| Crystal | Space group | Case | Theory | Remark | Result |
|---|---|---|---|---|---|
| Hf2In5 | P4/mbm | (100) surface, 15.3 Å film | WC | doubtful: it includes the strain energy of another functional's geometry | E_surf 1.32 J/m² |
| hexagonal MnHf₃Sc₃TeSe | P-6, No. 174 | - | HSE06 | - | computed E_g 0.00 eV |
| rhombohedral PtSn₂Se₆ | R-3, No. 148 | 2D form, 1 layer | r2SCAN+rVV10 | doubtful: two programs disagree under rev-vdW-DF2 | hole conductivity effective mass (directional harmonic mean) 0.791 mₑ |
| tetragonal PtCo₂Ir | P4/nmm, No. 129 | (100)-oriented surface, 7.4 Å film | r2SCAN | doubtful: it includes the strain energy of another functional's geometry | E_surf 2.32 J/m² |
| rhombohedral Ni₂Co₂Fe | R3m, No. 160 | (11-20)-oriented surface, 7.4 Å film | LDA | - | work function φ 4.27 eV |
| Mg2Cd2Se3Te | R3m | neutral Cu interstitial, 32-atom cell | HSE06 | - | computed widest gap in the density of states around E_F 1.257 eV; computed ε(lowest unoccupied) − ε(highest occupied) 0.000 eV |
| Tl2HfSe3 | P21/m | sheet, 2 layers | rVV10 | doubtful | CBM effective mass 0.53 mₑ |
| cubic CuTa₃ | Pm-3n, No. 223 | neutral Ta antisite on the Cu site (TaCu), 32-atom cell, Ta-rich | r2SCAN+SOC | - | E_form -0.36 eV |
| TiTaW2 | F-43m | - | MACE-MPA-0 (machine-learned potential) | - | G_VRH 69.93 GPa; polycrystalline Young's modulus (Hill) 190.3 GPa; elastic tensor component C11 358.5 GPa; elastic tensor component C12 163.3 GPa; elastic tensor component C44 55.80 GPa; Hill-averaged Poisson ratio 0.361 |
| trigonal Sn₂Zr₂S₃Se₅ | P3m1, No. 156 | neutral Se monovacancy (VSe) (site 5 of 5), 36-atom cell | r2SCAN+rVV10 | - | avg. 1NN radial relaxation around the defect (+ outward, − inward) 0.333 Å; largest displacement of a host atom 0.352 Å |
| rhombohedral LaCa₄ | R-3m, No. 166 | (11-20)-oriented surface, 3.8 Å film | HSE06 | - | electronic density of states near the Fermi level (within about 0.2 eV) 1.300 states/eV per atom |
| CuInS₂ (copper indium sulfide) | - | (010) slab, about 8 Å thick (on the ordered crystal's own axes), with Te for the outermost S | PBEsol | - | ionization potential 5.19 eV |
| monoclinic In₈P₄As₃Sb | Cm, No. 8 | neutral In monovacancy (VIn) (site 6 of 8), 32-atom cell, from the pure elements | r2SCAN+D4 | doubtful | E_form 3.91 eV |
| tetragonal VZr₃HfN₅ | I4mm, No. 107 | (110)-oriented surface, 6.7 Å film | r2SCAN | not the ground state | computed E_g 0.00 eV |
| orthorhombic Hg₂Cd₂MgS₅ | Imm2, No. 44 | (100)-oriented surface, 6.2 Å film | MACE-MPA-0 (machine-learned potential) | - | E_surf 0.34 J/m² |
| AgBiTe2 | R-3m | I substituting for Te, 1 in 14 | N12 | - | ΔE_sub 0.09 eV |
| monoclinic Al₄ScLa | C2/m, No. 12 | - | LDA | - | electronic density of states near the Fermi level (within about 0.4 eV) 0.617 states/eV per atom |
| Rh₂FeGe | - | (100) slab, about 8 Å thick (on the ordered crystal's own axes), with Mn for the outermost Fe | HSE06 | - | net magnetic moment μ 1.20 μB per atom |
| monoclinic Sn₄GeS₄Se₆ | Cm, No. 8 | - | r2SCAN+D3(BJ)-ATM | - | ΔH_f -0.43 eV atom⁻¹ |
| tetragonal Nb₅Ba₂O₉ | P4/mmm, No. 123 | Ta atom occupying a Ba lattice site (TaBa), 1 in 4 | HSE06 | - | electronic density of states near the Fermi level (within about 0.4 eV) 0.118 states/eV per atom |
| hexagonal ZnTi₂N | P6₃/mmc, No. 194 | Li atom occupying a Zn lattice site (LiZn), 1 in 8 | SG4 | - | electronic density of states near the Fermi level (within about 0.4 eV) 0.601 states/eV per atom |
| tetragonal Ni₂CeP₂ | I4/mmm, No. 139 | neutral Ni antisite on the P site (NiP), 25-atom cell, from the pure elements | HSE06 | doubtful: it includes the strain energy of another functional's geometry | E_form 1.76 eV |
| MgSnN2 | - | (100) film, about 9 Å thick ({10-10} on the underlying hexagonal axes), with Pb for the outermost Sn | r2SCAN | - | ionization potential 4.84 eV |
| GeSi4C4Sn | Cm | - | r2SCAN | - | cell parameter a 5.567 Å; b 17.91 Å; lattice parameter c 3.104 Å |
| Mg3Ir2Ag | P4/mmm | (110) surface, 4.5 Å film | r2SCAN | doubtful | electronic density of states near the Fermi level (within about 0.2 eV) 0.776 states/eV per atom |
| tetragonal La₂O | P4/mmm, No. 123 | neutral H interstitial (Hᵢ), 24-atom cell, La-rich | LDA | doubtful: it includes the strain energy of another functional's geometry | E_form -0.88 eV |
| Co2Pt3 | I4/mmm | (110) surface, 3.8 Å film | r2SCAN | doubtful: it includes the strain energy of another functional's geometry | E_surf 2.20 J/m² |
| monoclinic Al₂Cu₄Ni | Cm, No. 8 | (010)-oriented surface, 7.1 Å film | HSE06 | - | electronic density of states near the Fermi level (within about 0.2 eV) 0.282 states/eV per atom |
| rock-salt barium oxide | - | Si atom occupying an O lattice site (SiO), 6.25% Si | PBEsol | - | total magnetic moment per cell 2 μB; largest local spin magnetic moment μ_spin 0.987 μB |
| tetragonal Al₂Pt₉Mg | P4/mmm, No. 123 | neutral Al monovacancy (VAl), 48-atom cell | PBEsol | - | electronic density of states near the Fermi level (within about 0.4 eV) 0.681 states/eV per atom |
| triclinic GaSe₂ | P-1, No. 2 | - | TASK | - | computed direct band gap 1.254 eV |
| monoclinic SnIn₂GeTe₄ | P2/m, No. 10 | Bi atom occupying a Te lattice site (BiTe) (next to 2 Ge, 3 In and 1 Sn), 12.5% Bi | PBEsol | - | electronic density of states near the Fermi level (within about 0.4 eV) 0.434 states/eV per atom |